Formula, Symmetry, Functional, Theoretical band gap [eV]
NaLiMgSi, F-43m, hybrid DFT (HSE06), 0.4
F4 K1 Mo1, P2_1, hybrid DFT (HSE06), 4.3
As2 Ca1 Si1, I-42d, hybrid DFT (HSE06), 1.5
Cs2Rb2BeP2, R-3m, hybrid DFT (HSE06), 1.9